NbCuGa₂ [P4/mmm, no. 123] was studied in r2SCAN, where its avg. Bader vol. (Nb) equals 14.9 Å^3, its avg. Bader vol. (Cu) equals 13.7 Å^3 and its avg. Bader vol. (Ga) equals 15.0 Å^3. LaY₂ScBi₄ [P2/m, no. 10] was studied in r2SCAN+rVV10, where its avg. Bader vol. (La) equals 23.6 Å^3, its avg. Bader vol. (Y) equals 17.7 Å^3, its avg. Bader vol. (Sc) equals 13.8 Å^3 and its avg. Bader vol. (Bi) equals 44.7 Å^3. Within r2SCAN, SrScRuO6 [P312] is found to have an avg. Bader vol. (Sr) of 17.7 Å^3, an avg. Bader vol. (Sc) of 8.3 Å^3, an avg. Bader vol. (Ru) of 8.9 Å^3 and an avg. Bader vol. (O) of 15.4 Å^3. Na₃Sr₃Bi₂P [P6̄2m, no. 189] was studied in r2SCAN+rVV10, where its avg. Bader vol. (Na) equals 10.6 Å^3, its avg. Bader vol. (Sr) equals 22.9 Å^3, its avg. Bader vol. (Bi) equals 60.8 Å^3 and its avg. Bader vol. (P) equals 52.2 Å^3.